DFT results

intermetallic Hf5Rh4Cu (P4/mmm, No. 123), neutral Cu_{Rh} center (next to 1 Cu, 8 Hf and 5 Rh), 40-atom supercell by DFT-LDA -> density of states within about 0.4 eV of the Fermi level 0.799 states/eV per atom
tin sulfide (SnS2) (Fm-3m, No. 225) by DFT-LDA -> density of states within about 0.4 eV of the Fermi level 0.928 states/eV per atom
scandium zinc aluminum germanide (Sc3ZnAl3Ge2) (P31m, No. 157) by SCAN+rVV10 -> density of states within about 0.4 eV of the Fermi level 0.442 states/eV per atom
barium tin germanide (BaSn2Ge2) (I4/mmm, No. 139), Ca_{Ba} center, 1/5 substitution by rev-vdW-DF2 -> density of states within about 0.4 eV of the Fermi level 0.439 states/eV per atom